According to DD-r2SCANH, a Mo-on-Ta substitution (Mo(Ta)) in TaO2F in Ima2, #46 (site fraction 1/8) has a calculated E_LUMO − E_HOMO of 2.361 eV and a maximum atom-resolved spin moment of 0.806 μB.
At the AM05 level, Ba substituting for K in Cs5KBi2 in P-6m2 (1 in 4) shows a calculated E_LUMO − E_HOMO of 0.000 eV.
According to HSE06 hybrid DFT, a neutral Pb-on-S antisite (Pb(S)) (site 3 of 3) in Pb7S3SeTe3 in Cm, #8 (42-atom supercell) (remark: doubtful: the moment doesn't fit the electron count, so bands are partly filled on this k-mesh) has a calculated E_LUMO − E_HOMO of 0.000 eV, a total magnetic moment per cell of 1.5 μB and a maximum atom-resolved spin moment of 0.368 μB.
According to HISS, Fe substituting for Mo (site 2 of 3) in WMo3S2Se6 in Pmm2 (1 in 6) (remark: doubtful: the k-points may have missed a band edge, or a crossing of bands) has a calculated E_LUMO − E_HOMO of 0.105 eV.
At the AM05 level, a Ga-on-Si substitution (Ga(Si)) (site 10 of 10) in SnSi10C in Pm, #6 (site fraction 1/40) shows a calculated E_LUMO − E_HOMO of 0.000 eV.
According to r2SCAN meta-GGA, a neutral Sb vacancy (V(Sb)) (site 4 of 8) in ordered In0.875Al0.125Sb in P1, #1 (32-atom supercell) has a calculated E_LUMO − E_HOMO of 0.000 eV.
According to HSE06 hybrid DFT, a neutral In vacancy (V(In)) (next to 3 As and 1 Sb) in ordered InAs0.75Sb0.25 in Pmm2, #25 (32-atom supercell) has a calculated E_LUMO − E_HOMO of 0.000 eV.
According to HSE06 hybrid DFT, a neutral Sb vacancy (V(Sb)) (next to 1 Al and 3 Ga) in In2Ga4AlSb7 in Imm2, #44 (28-atom supercell) has a calculated E_LUMO − E_HOMO of 0.000 eV.
According to HSE06 hybrid DFT, Ag substituting for Zn (site 7 of 7) in HgZn7S7Te in Pm (1 in 14) has a calculated E_LUMO − E_HOMO of 0.000 eV.
According to mBJ, an Y-on-Cr substitution (Y(Cr)) in hexagonal CrSi2 (site fraction 1/9) (remark: doubtful: the moment doesn't fit the electron count, so bands are partly filled on this k-mesh) has a calculated E_LUMO − E_HOMO of 0.000 eV.
According to r2SCAN meta-GGA, a neutral O vacancy (V(O)) (4-fold site) in CuTi2O5 in C2/c, #15 (32-atom supercell) has a calculated E_LUMO − E_HOMO of 0.000 eV.
At the DFT-LDA level, a Tl-on-Hg substitution (Tl(Hg)) in ordered Cd0.75Hg0.25Se in Pmn21, #31 (site fraction 1/4) shows a calculated E_LUMO − E_HOMO of 0.000 eV.
According to HSE06 hybrid DFT, a neutral As-on-Sb antisite (As(Sb)) in In4PAsSb2 in I-42m, #121 (32-atom supercell) has a calculated E_LUMO − E_HOMO of 0.165 eV.
According to DFT (PBEsol), an Y-on-Zn substitution (Y(Zn)) (site 2 of 2) in ordered Cd0.5Zn0.5O in P2, #3 (site fraction 1/6) has a calculated E_LUMO − E_HOMO of 0.000 eV and a calculated width of the largest electronic gap close to EF of 0.218 eV.
At the HSE06+D3(BJ) level, a neutral S vacancy (V(S)) (site 1 of 3) in Zr2TiS6 in P-3m1, #164 (36-atom supercell) shows a calculated E_LUMO − E_HOMO of 0.670 eV, a total magnetic moment per cell of 2 μB and a maximum atom-resolved spin moment of 0.600 μB.
According to HSE06 hybrid DFT, a Sn-on-Sb substitution (Sn(Sb)) in ordered AlAs0.6Sb0.4 in Cm, #8 (site fraction 1/6) has a calculated E_LUMO − E_HOMO of 0.000 eV.